DFT results

compound & space group & case & experimental value & theory & remark & result \\
\hline
orthorhombic N₄TaV₂Zr & Pmm2 & - & - & PBEsol & without LO-TO splitting & ω_max(Γ) 718 cm^-1 \\
Ba2YS3 & P-3m1 & - & - & r2SCAN & - & volume per atom 28.1 Å³ per atom \\
tetragonal NbPdPtRh & I-4m2 & - & - & HSE06 & - & density of electronic states g(E) within roughly 0.2 eV on either side of the Fermi level 0.440 states/eV per atom; mean Fermi velocity ⟨vF⟩ 5.257 10⁵ m/s \\
CdCuAg4 & C2/m & - & - & PET-MAD-S 1.6 (machine-learned potential) & - & volume per atom 16.8 Å³ per atom \\
TiW2 & Fd-3m & - & - & r2SCAN & - & volume per atom 17.2 Å³ per atom \\
wurtzite BeTe & P63mc & at 2 GPa & BeTe (zinc blende, F-43m) at ambient pressure: smallest direct gap 4.1 eV (300 K, optical reflection) & DD-r2SCANH & - & theoretical Eg^dir 3.935 eV \\
rhombohedral AgF₆Na & R-3 & - & - & r2SCAN+SOC & - & theoretical VBM–CBM gap 2.08 eV \\
wurtzite zinc(II) selenide & P6₃mc & at 1 GPa & ZnSe (wurtzite, P63mc) at ambient pressure: band gap 2.79 eV (0 K) & LDA & - & theoretical Eg^dir 1.342 eV \\
trigonal NaRhS₂ & P-3m1 & - & - & PBEsol & doubtful & static dielectric constant ε0 13.9 \\
beta-magnesium dichloride & P-3m1 & - & - & rev-vdW-DF2 & without LO-TO splitting & ω_max(Γ) 341 cm^-1 \\
In2BiSbSe4 & P2/m & - & - & r2SCAN & - & density 6.516 g/cm3; avg. NN distance rNN 2.987 Å; a 7.348 Å; length of lattice vector b 4.237 Å; lattice constant c 7.577 Å; β (conventional cell) 108.8 degrees \\
monoclinic AlInNb₂O₈ & P2 & - & - & HISS & - & theoretical VBM–CBM gap 5.79 eV \\